First-principles data

ZrCrB2 (Amm2) was studied in r2SCAN meta-GGA, where its volume per atom equals 10.8 Å³/atom.
Within r²SCAN+rVV10, Sc4Bi2SbTe (P2/m, monoclinic) is found to have a volume per atom of 25.9 Å³/atom.
V3Ga2Al (Cmmm, orthorhombic) was studied in r2SCAN meta-GGA, where its electric field gradient Vzz at Ga equals -6.16 ×10²¹ V/m², its quadrupole asymmetry parameter for gallium equals 0.08, its magnitude of the Ga quadrupole coupling constant equals 25.5 MHz, its max. NQR freq. (Ga) equals 12.8 MHz, its electric field gradient Vzz at Al equals -2.21 ×10²¹ V/m² and its quadrupole asymmetry parameter for aluminum equals 0.12.
Within r2SCAN meta-GGA, BaAg2P2 (I4/mmm, tetragonal) is found to have a volume per atom of 21.4 Å³/atom.
Within HSE06 hybrid DFT, LiSrSb (Pnma, orthorhombic) is found to have a theoretical smallest direct gap of 1.18 eV, a theoretical band-gap energy (incl. SOC) of 1.00 eV and a theoretical SOC-corrected minimum direct gap of 1.00 eV.
VNiRuRh (Pmmm) was studied in r2SCAN meta-GGA, where its 44 component of the elastic stiffness tensor in Voigt notation equals 186 GPa, its 55 component of the elastic stiffness tensor in Voigt notation equals 189 GPa and its 66 component of the elastic stiffness tensor in Voigt notation equals 197 GPa.
Within r²SCAN+U, Ag3CoF6 (P21/c, monoclinic) is found to have a pressure coefficient of the band gap dE_g/dP of -13.6 meV/GPa, a theoretical volume deformation potential of the band gap aV of 0.76 eV, a theoretical direct band gap deformation potential ∂Eg,dir/∂ln V of 1.34 eV, a normalized volume derivative of the magnetic moment, (V/M)(dM/dV) of 0.02 and an incompressibility K of 55.5 GPa.
TlMgSbS3 (P21/m, monoclinic) was studied in r²SCAN+rVV10, where its splitting of the top two valence bands equals 0.27 eV.
Within r2SCAN meta-GGA, YPd15Bi4 (P4/mmm, tetragonal) is found to have a plasma frequency of 3.10 eV, a vF,rms of 3.18 ×10⁵ m/s, a resistivity–mean free path product (ρλ) of 19.0 ×10⁻¹⁶ Ω m², a smallest intraband plasma frequency of 1.96 eV, a maximum plasma frequency of 3.53 eV and an electrical resistivity times electron mean free path (ρ·λ) for transport along the best axis of 14.9 ×10⁻¹⁶ Ω m².
Within r2SCAN meta-GGA, Mn2FeAuN (P4/mmm) is found to have a mean Bader charge on manganese atoms of 1.05 e, a mean Bader charge on iron atoms of 0.75 e, a mean Bader charge on gold atoms of -1.23 e and a mean Bader charge on nitrogen atoms of -1.61 e.
Within r2SCAN meta-GGA, WN (Pnma, orthorhombic) is found to have an ε2^inter(3 eV) of 17 and an ε2^inter(5 eV) of 9.0.
ordered Mg0.5Cd0.5Po (R3m, rhombohedral) was studied in r²SCAN+rVV10, where its me* (DOS) equals 0.054 m_e, its effective DOS Nc (T = 300 K) equals 3.2e+17 cm^-3, its energy of the next conduction band above the lowest one equals 1.58 eV, its hole mass equals 0.63 m_e, its mdh* equals 1.5 m_e and its 300 K effective density of valence-band states NV equals 4.5e+19 cm^-3.
Within r2SCAN meta-GGA, Cr5Si3B (P63/mcm, hexagonal) is found to have an average Bader volume of Cr of 9.7 Å^3, an average Bader volume of Si of 14.0 Å^3 and an average Bader volume of B of 8.8 Å^3.
NaNS2O4F2 (P21/c, monoclinic) was studied in r2SCAN meta-GGA, where its ΔEf equals -1.45 eV/atom.
Within r2SCAN meta-GGA, CaTaB4 (P6/mmm, hexagonal) is found to have an unscreened free-carrier plasma energy ħω_p of 4.56 eV, a lowest principal unscreened plasma frequency of 3.37 eV, a lowest-energy plasmon of 19.84 eV, a solar absorptance at zero transmittance of 50 %, a luminous transmittance T_lum for a 10 nm thin film of 27 % and a hyperbolic bandwidth of 0.00 eV.
C10H10CdCl2N2S2 (Fdd2, orthorhombic) was studied in r²SCAN+rVV10, where its mean Bader charge on nitrogen atoms equals -1.34 e, its mean Bader charge on hydrogen atoms equals 0.19 e, its mean Bader charge on cadmium atoms equals 1.03 e, its mean Bader charge on carbon atoms equals 0.15 e, its mean Bader charge on sulfur atoms equals -0.17 e and its mean Bader charge on chlorine atoms equals -0.69 e.
Sc3Cu8Zn (R3m, rhombohedral) was studied in r2SCAN meta-GGA, where its Cu–Cu nearest-neighbor distance equals 2.43 Å, its Sc–Cu nearest-neighbor distance equals 2.78 Å and its Cu–Zn nearest-neighbor distance equals 2.81 Å.
Within r²SCAN+rVV10, (NH4)2C4O4 (P21/c, monoclinic) is found to have a mh* along b of 4.2 m_e, a valence-band hole effective mass at an angle of 6° to c of 6.8 m_e and a hole eff. mass (6° from bc-plane normal) of 18 m_e.
Within r2SCAN meta-GGA, Co6NiAs4 (P-6m2, hexagonal) is found to have a plasma frequency of 2.35 eV, a vF,rms of 2.36 ×10⁵ m/s, a resistivity–mean free path product (ρλ) of 23.6 ×10⁻¹⁶ Ω m², a smallest intraband plasma frequency of 2.15 eV, a maximum plasma frequency of 2.70 eV and an electrical resistivity times electron mean free path (ρ·λ) for transport along the best axis of 16.4 ×10⁻¹⁶ Ω m².
Within r2SCAN meta-GGA, MgCu4Zn2 (I4/mmm, tetragonal) is found to have a ΔEf of -0.05 eV/atom.
Within r2SCAN meta-GGA, L12-ordered CoNi3 is found to have an ε′(633 nm) of -15 and an imaginary part of the dielectric function at 633 nm of 22.
Within r²SCAN+U, CrRhO4 (Cmmm) is found to have an ε2^inter(3 eV) of 5.8 and an ε2^inter(5 eV) of 7.8.
Ga2AlTe3 (C2/m, monoclinic) was studied in r²SCAN+rVV10, where its mdh* equals 2.2 m_e, its 300 K effective density of valence-band states NV equals 7.9e+19 cm^-3 and its splitting of the top two valence bands equals 0.14 eV.
PdCrTaO6 (P42nm, tetragonal) was studied in r²SCAN+U, where its mean Bader charge on palladium atoms equals 1.58 e, its mean Bader charge on chromium atoms equals 1.95 e, its mean Bader charge on tantalum atoms equals 3.04 e and its mean Bader charge on oxygen atoms equals -1.10 e.
Within r²SCAN+rVV10 shifted to the HSE06 gap, Tl2Np2ZrSe6 (C2/m) is found to have a theoretical excess of the optical onset over the energy gap of 0.54 eV, a direct optical absorption onset E_onset at 10 μm⁻¹ of 1.71 eV, an absorption coefficient at 589 nm from direct transitions of 32 per μm and a theoretical maximum power conversion efficiency of a 0.5 μm thick solar cell from direct absorption of 17.6 %.
Within r2SCAN meta-GGA, BiInSbO6 (P42nm, tetragonal) is found to have a partial DOS of O 2p states at EF per eV and O atom of 0.24.
Within r2SCAN meta-GGA, Sr3Al2Si4 (C2/m) is found to have a plasma frequency of 0.89 eV, a vF,rms of 3.76 ×10⁵ m/s, a resistivity–mean free path product (ρλ) of 252 ×10⁻¹⁶ Ω m², a smallest intraband plasma frequency of 0.56 eV, a maximum plasma frequency of 1.17 eV and an electrical resistivity times electron mean free path (ρ·λ) for transport along the best axis of 170 ×10⁻¹⁶ Ω m².
Within r2SCAN meta-GGA, La2IrZn7 (P-4m2, tetragonal) is found to have a density of states at the Fermi energy of 0.52 per eV per atom.
Within r²SCAN+rVV10 shifted to the HSE06 gap, C18H20B2F6MnN12Sb (P-1) is found to have a direct optical absorption onset E_onset at 1 μm⁻¹ of 4.91 eV, a theoretical excess of the optical onset over the energy gap of 1.38 eV, a direct optical absorption onset E_onset at 10 μm⁻¹ of 5.50 eV, an absorption coefficient at 589 nm from direct transitions of 0.00 per μm and a theoretical maximum power conversion efficiency of a 0.5 μm thick solar cell from direct absorption of 0.0 %.
BaMg9Au3 (C2/m, monoclinic) was studied in r2SCAN meta-GGA, where its average Bader volume of Ba equals 29.0 Å^3, its average Bader volume of Mg equals 12.1 Å^3 and its average Bader volume of Au equals 48.4 Å^3.
Within r²SCAN+U, Cs2CeInCl6 (Pmmn) is found to have a Ce atomic magnetic moment μ(Ce) of 0.99 Bohr magnetons.
Within r2SCAN meta-GGA, Fe2Pd3Pt (Cmmm) is found to have a ΔEf of -0.18 eV/atom.